Calculated properties

r²SCAN+rVV10 with HSE06 band edges predicts that Li_Zn in chalcopyrite ZnSiSb2 (in the growth that favours it most) has a defect formation energy E^f for a mid-gap Fermi level of 0.51 eV. DFT-r2SCAN predicts that P_In–Si_In in indium phosphide (InP) has a lowest energy found relative to the nearest-neighbour configuration for defects 5.91 Å apart in charge state +3 of -0.34 eV.